{"formula": "Nb2Si3C5", "sg": "P3m1", "case": "B substituting for C (site 3 of 5), 1 in 20", "xc": "rev-vdW-DF2", "remark": "doubtful: it includes the strain energy of another functional's geometry", "substitutional energy [eV]": 0.85}
{"formula": "NaHS (sodium hydrogen sulfide)", "sg": "R3m, no. 160", "case": "Sb_S, site fraction 1/12", "xc": "r2SCAN", "substitutional energy [eV]": 3.39}
{"formula": "Fe4IrCoSi2", "sg": "P-4m2", "case": "Sn substituting for Si, 1 in 8", "xc": "HSE06", "remark": "doubtful: it includes the strain energy of another functional's geometry", "substitutional energy [eV]": 1.49}
{"formula": "CaY2Cu2Al7", "sg": "R-3m", "case": "Ga substituting for Al (6-fold site), 1 in 28", "xc": "PBEsol", "substitutional energy [eV]": -0.12}
{"formula": "RhCu3Al6", "sg": "P3m1, no. 156", "case": "In_Al (site 1 of 6), site fraction 1/18", "xc": "r2SCAN", "substitutional energy [eV]": 0.60}
{"formula": "Ba6IrPt2", "sg": "R-3, no. 148", "case": "Ag_Ir, site fraction 1/4", "xc": "SevenNet-0 (machine-learned potential)", "substitutional energy [eV]": -0.46}
{"formula": "NiB (nickel monoboride)", "sg": "C2/c, no. 15", "case": "Al_B, site fraction 1/16", "xc": "r2SCAN", "substitutional energy [eV]": 1.61}
{"formula": "Mg3RhIn3", "sg": "P63/mmc, no. 194", "case": "Ga_In, site fraction 1/12", "xc": "PBEsol", "substitutional energy [eV]": 0.06}
{"formula": "CuZnP2O7", "sg": "C2", "case": "As substituting for O (site 1 of 4), 1 in 28", "xc": "r2SCAN", "substitutional energy [eV]": 5.54}
{"formula": "tetragonal STO", "sg": "I4/mcm, no. 140", "case": "Mg_Sr, site fraction 1/8", "xc": "vdW-DF3-opt1", "substitutional energy [eV]": 2.92}
{"formula": "Ag2HgSiSSe3", "sg": "Cm, no. 8", "case": "As_S, site fraction 1/4", "xc": "MACE-MPA-0 (machine-learned potential)", "substitutional energy [eV]": 1.05}
{"formula": "Ta3WS7Se", "sg": "Cm", "case": "Br substituting for S (site 2 of 7), 1 in 21", "xc": "r2SCAN+D3(BJ)", "substitutional energy [eV]": -0.14}
{"formula": "Ba2AuSn3", "sg": "Fmmm, no. 69", "case": "Pt_Au, site fraction 1/4", "xc": "PET-OMAD-S (machine-learned potential)", "substitutional energy [eV]": -0.26}
{"formula": "GaAlP2", "sg": "P3m1", "case": "In substituting for Al (site 3 of 4), 1 in 16", "xc": "LDA", "remark": "doubtful: it includes the strain energy of another functional's geometry", "substitutional energy [eV]": 0.99}
{"formula": "NiCo2Se4", "sg": "I41/amd", "case": "S substituting for Se, 1 in 16", "xc": "r2SCAN", "substitutional energy [eV]": -0.28}
{"formula": "In5Al2Sb7", "sg": "Cm, no. 8", "case": "Hg_Al (site 1 of 2), site fraction 1/6", "xc": "PBEsol", "substitutional energy [eV]": 0.56}
{"formula": "Hf3Si2", "sg": "P4/mbm", "case": "Cu substituting for Hf (6-fold site), 1 in 18", "xc": "rev-vdW-DF2", "remark": "doubtful: it includes the strain energy of another functional's geometry", "substitutional energy [eV]": 2.98}
{"formula": "CaCu2O3", "sg": "Pmmn, no. 59", "case": "Ni_Ca, site fraction 1/8", "xc": "PBEsol", "remark": "doubtful", "substitutional energy [eV]": 5.32}
{"formula": "Pd2AuGa2", "sg": "P4/mbm", "case": "Cd substituting for Au, 1 in 6", "xc": "r2SCAN", "substitutional energy [eV]": -0.20}
{"formula": "Zr4AuC2As", "sg": "P-6m2, no. 187", "case": "Hf_Zr (site 2 of 2), site fraction 1/16", "xc": "PET-OMAD-S (machine-learned potential)", "substitutional energy [eV]": -0.01}
{"formula": "reidite (zirconium silicate)", "sg": "I41/a, no. 88", "case": "In_Si, site fraction 1/10", "xc": "PBEsol", "substitutional energy [eV]": 6.45}
{"formula": "TiMoCN", "sg": "P63mc, no. 186", "case": "P_N, site fraction 1/8", "xc": "r2SCAN", "remark": "doubtful", "substitutional energy [eV]": 2.18}
{"formula": "Li5AlS4", "sg": "P21/m, no. 11", "case": "Ge_Al, site fraction 1/4", "xc": "HSE06", "remark": "doubtful: it includes the strain energy of another functional's geometry", "substitutional energy [eV]": 3.55}
{"formula": "In4AlP3As2", "sg": "Cm", "case": "Se substituting for As, 1 in 6", "xc": "HSE06", "remark": "doubtful: it includes the strain energy of another functional's geometry", "substitutional energy [eV]": 0.63}